Calculated properties

Task: estimate the HISS result for an O vacancy near the interface of amorphous HfO2 on amorphous In3GaZn2O8 (0.5 Å into the amorphous In3GaZn2O8 from interface 2) (remark: one site in one model; one charge is only metastable; the glass itself may hold the carrier; the defect moves or rebonds away from this site; a lower structure may be missing; the same calculation in HSE06 missed its lab check).
Answer: thermodynamic transition level ε(+2/0) relative to the valence band maximum of amorphous In$_3$GaZn$_2$O$_8$ 3.71 eV

Q: What does r2SCAN give for oxygen vacancy (V_O) close to the interface between amorphous Al$_2$O$_3$ and amorphous In$_3$GaZn$_2$O$_8$ (d$_{int}$ = 0.4 Å (in a-In$_3$GaZn$_2$O$_8$, from interface #1)) (remark: one site in one model; one charge is only metastable; the glass itself may hold the carrier; the same calculation in HSE06 missed its lab check)?
A: The thermodynamic transition level ε(+1/0) relative to the valence band maximum of amorphous In$_3$GaZn$_2$O$_8$ is 1.19 eV.